Computed values

Q: What does PBEsol give for the neutral point defect Vac_C (site 2 of 2) in Ge2Si3C3 in Amm2 (simulation box of 32 atoms)?
A: The avg. 1NN radial relaxation around the defect (+ outward, − inward) is -0.037 Å and the largest host-atom relaxation distance is 0.254 Å.

Task: estimate the r²SCAN result for Nb8Mo6IrRu in Fmmm.
Answer: density 10.14 g/cm^3, avg. NN distance r_NN 2.759 Å, lattice constant a 6.404 Å, cell length b 9.101 Å, lattice parameter c 18.12 Å and average distance from Ru to its 8 nearest neighbors 2.778 Å

Q: What does PET-MAD-S 1.6 (machine-learned potential) give for Ta2NbAsP2 in Amm2 (remark: without LO-TO splitting)?
A: The highest-frequency Γ mode without LO–TO splitting is 375 1/cm.

Q: What does r2SCAN+rVV10 give for a two-dimensional crystal of SiSbTe3 in R-3 (thickness of 4 layers)?
A: The conduction band minimum below the vacuum level is 3.98 eV.

Task: estimate the MS0 result for FeNi2B2 in C2/m.
Answer: density of states within about 0.4 eV of the Fermi energy 0.424 states/eV per atom, spin polarization near E_F -19.73 % and maximum spin magnetic moment on a single atom 1.969 μ_B

Task: estimate the HSE06 result for HfNb2Mo8(001) surface in C2/m (film 6.9 angstroms in thickness).
Answer: density of states within about 0.2 eV of the Fermi energy 0.607 states/eV per atom

Q: What does HSE06 give for Ca2Cu4Si3P in P4mm?
A: The density of states within about 0.4 eV of the Fermi energy is 0.202 states/eV per atom.

Task: estimate the r²SCAN result for Li4AgCu in Amm2 (remark: doubtful: the cell and its end members may not have kept one structure).
Answer: mixing energy relative to Ag5Cu and Li5Cu in the Amm2 structure -88.65 meV atom⁻¹

Task: estimate the SOGGA result for the point defect Te_P in W3P in C2 (site fraction 1/8).
Answer: density of states within about 0.4 eV of the Fermi energy 0.611 states/eV per atom

Q: What does TM give for the neutral point defect Sc_Y in YScSe2 in P-3m1 (36-atom supercell, elemental reference states) (remark: doubtful: it includes the strain energy of another functional's geometry)?
A: The formation energy E_f is 0.46 eV.

Q: What does PBEsol give for the neutral point defect Vac_Ni in Rh5Ni2 in I4/mmm (simulation box of 35 atoms)?
A: The density of states within about 0.4 eV of the Fermi energy is 1.550 states/eV per atom, the spin polarization near E_F is -8.59 %, the total spin magnetic moment of the cell is 5.088 μ_B and the maximum spin magnetic moment on a single atom is 0.520 μ_B.

Q: What does r2SCAN+rVV10 give for Sb substituting for Te (site 4 of 5) in Hf2Pt2Se3Te5 in Cm (10% Sb)?
A: The density of states within about 0.4 eV of the Fermi energy is 0.199 states/eV per atom.

Q: What does B1WC give for Lu2W3O12 (lutetium tungstate) in C2/c?
A: The theoretical band gap E_g is 5.01 eV.

Task: estimate the r2SCAN+SOC result for the point defect Bi_Ge in Ti3Ge in I4/mmm (site fraction 1/9).
Answer: density of states within about 0.4 eV of the Fermi energy 1.035 states/eV per atom

Task: estimate the HSE12s result for Ag3Zn3In(0001) surface in P63/m (film 11.6 angstroms in thickness).
Answer: theoretical band gap E_g 0.00 eV

Task: estimate the HISS result for the (001) surface of AuCu2 in I41/amd (23.0 Å film) (remark: doubtful: it includes the strain energy of another functional's geometry).
Answer: surface energy 1.16 J/m²